Simulation summary

O vacancy near the interface between amorphous Al2O3 and bixbyite In2O3(001), Al2O3 on top, distance to interface 1 = 5.2 Å, in a-Al2O3, Al coordination number 3 by HSE06 (remark: one site in one model; the defect moves or rebonds away from this site; a nearby site is lower; a lower state of another sort isn't counted; not converged with the cell's size; a lower structure may be missing; this method missed its lab check) => ε(+2/+1) relative to the valence band maximum of bixbyite In2O3 2.34 eV, transition level below conduction band of bixbyite In2O3 (+2/+1) 0.26 eV, ε(+2/+1) − E_VBM, a-Al2O3 2.30 eV, Ec − E(+2/+1), amorphous Al2O3 3.14 eV